Formula, Space group, Case, Functional, Remark, Result
C4 Si3 Ti1, P3m1, "substitutional vanadium on the Ti site (site 1 of 2), 12.5% V-doped", DFT-PBEsol, -, net spin moment of the cell 1 μB; largest spin moment on one atom 0.217 μB
Br1 Ca4 I1 N2, R-3m, "substitutional O on the Br site (OBr), substituted fraction x = 1/4", r2SCAN+D3(BJ)-ATM, "doubtful: the moment doesn't fit the electron count, so bands are partly filled on this k-mesh", net spin moment of the cell 0.778 μB; largest spin moment on one atom 0.515 μB
Ba1 I2 O6, C2/c, "substitutional Cl on the O site (ClO) (site 3 of 3), substituted fraction x = 1/24", DFT-r2SCAN, -, net spin moment of the cell 1 μB; largest spin moment on one atom 0.146 μB
As2 Se3, C2/m, "substitutional Ru on the As site (RuAs) (6-fold site), substituted fraction x = 1/12", TM, "doubtful: the moment doesn't fit the electron count, so bands are partly filled on this k-mesh", net spin moment of the cell 0.733 μB; largest spin moment on one atom 0.358 μB
Cd1 F6 Ni1 Rb2, Fm-3m, "neutral missing Ni atom (VNi), 40-atom simulation cell", DFT-PBEsol, not the ground state, net spin moment of the cell 4 μB; largest spin moment on one atom 1.106 μB
Ta2Pd9Ni, P4/mmm, "neutral Ni vacancy, 48-atom cell", optPBE-vdW, doubtful, net spin moment of the cell 2.182 μB
wurtz-stannite Cu2ZnSiS4, -, "substitutional Ta on the Zn site (TaZn), substituted fraction x = 1/4", r2SCAN+rVV10, -, net spin moment of the cell 1 μB; largest spin moment on one atom 0.536 μB
Mo1 Te8 V2 W1, P3m1, "substitutional Ta on the Mo site (Ta_Mo), substituted fraction x = 1/4", TM, "doubtful: the moment doesn't fit the electron count, so bands are partly filled on this k-mesh", net spin moment of the cell 7.249 μB; largest spin moment on one atom 0.989 μB
ordered Mg0.125Cd0.875Te, I-42m, "substitutional vanadium on the Cd site (site 3 of 3), substituted fraction x = 1/14", DFT-PBEsol, -, net spin moment of the cell 2.926 μB; largest spin moment on one atom 2.486 μB
Cu2 O1, Pn-3m, "substitutional Sb on the Cu site (SbCu), substituted fraction x = 1/16", DFT-HSE06, doubtful, net spin moment of the cell 2 μB
Co4 Fe1 Ga3, P4/mmm, "substitutional Os on the Fe site (OsFe), substituted fraction x = 1/4", DFT-r2SCAN, doubtful, net spin moment of the cell 24.57 μB
AgMnInTe3, P1, "I substituting for Te (next to 1 Ag, 1 In and 2 Mn), 1 in 18", TASK, -, net spin moment of the cell 1 μB; largest spin moment on one atom 4.526 μB
Cr1 Ir3, Pm-3m, "substitutional Si on the Cr site (SiCr), substituted fraction x = 1/8", DFT-PBEsol, doubtful, net spin moment of the cell 7.383 μB
CsCrI3, Pbcn, "Se substituting for I (site 1 of 2), 1 in 24", HSEsol, -, net spin moment of the cell 31 μB; largest spin moment on one atom 3.815 μB
zinc-blende GaSb, F-43m, "Ag substituting for Ga, 12.5% Ag", DFT-r2SCAN, doubtful, net spin moment of the cell 0.344 μB; largest spin moment on one atom 0.037 μB
Sc2 Se2 Te1, Immm, "substitutional Bi on the Te site (BiTe), substituted fraction x = 1/9", MS-PBEl, -, net spin moment of the cell 1 μB; largest spin moment on one atom 0.320 μB